| Formula | Space group | Case | Functional | Remark | Result |
|---|---|---|---|---|---|
| BiSb3Te3S3 | #6 | - | r²SCAN | - | directionally averaged hole effective mass (harmonic mean) 0.415 m_e |
| Mg6SSe5 | #157 | - | PBEsol+D3(BJ) | - | directionally averaged hole effective mass (harmonic mean) 0.560 m_e |
| strontium pyroniobate (Sr2Nb2O7) | #12 | - | GGA-PBEsol | doubtful | directionally averaged hole effective mass (harmonic mean) 1.772 m_e |
| Ge3AsP2 | #12 | - | LDA | - | directionally averaged hole effective mass (harmonic mean) 0.292 m_e |
| zinc metasilicate (ZnSiO3) | #62 | - | r²SCAN | - | directionally averaged hole effective mass (harmonic mean) 1.963 m_e |
| lead zirconate (PbZrO3) | #148 | - | HSE06 | doubtful: it relaxed to a cell whose proportions differ from the given one's by over 8% | directionally averaged hole effective mass (harmonic mean) 0.676 m_e |
| Sn2Pt2SSe7 | #8 | atomically thin sheet, 2 ML | LDA | - | directionally averaged hole effective mass (harmonic mean) 0.426 m_e |
| hexagonal perovskite Ba5Nb4O15 | - | - | GGA-PBEsol | doubtful | directionally averaged hole effective mass (harmonic mean) 1.472 m_e |
| La2GeI2 | P-3m1 | sheet, 3 layers | r²SCAN+rVV10 | doubtful | directionally averaged hole effective mass (harmonic mean) 0.412 m_e |
| RbAu2AsS4 | I222 | - | TPSS | - | directionally averaged hole effective mass (harmonic mean) 0.866 m_e |
| SiAsS | #2 | atomically thin sheet, 1-layer-thick film | rev-vdW-DF2 | - | directionally averaged hole effective mass (harmonic mean) 0.875 m_e |
| Rb2GeClIBr2 | #71 | - | optB88-vdW | - | directionally averaged hole effective mass (harmonic mean) 0.133 m_e; Voigt–Reuss–Hill shear modulus 5.94 GPa; VRH-averaged elastic modulus E 16.28 GPa; ν (Hill average) 0.370; polycrystalline P-wave velocity 2.851 km/s; polycrystalline shear wave velocity 1.294 km/s |